Computed values

Crystal; Case; Theory; Remark; Result
initially bare GaAs(110), after adsorbing 2.2 HCl per nm²; 1.35 nm² cell; r2SCAN+rVV10; from a provisional projection; "mean ICOHP of the intact back bonds to Ga before the modification (surface As bonded to 1 H of the added atoms) -5.25 eV; mean ICOHP of the intact back bonds to Ga after the modification (surface As bonded to 1 H of the added atoms) -4.92 eV"
initially bare GaN(10-10), after adsorbing 6.1 H per nm²; 0.99 nm² cell; r2SCAN+rVV10; from a provisional projection; "mean ICOHP of the intact back bonds to Ga before the modification (surface N bonded to 1 H of the added atoms) -7.05 eV; mean ICOHP of the intact back bonds to Ga after the modification (surface N bonded to 1 H of the added atoms) -5.51 eV"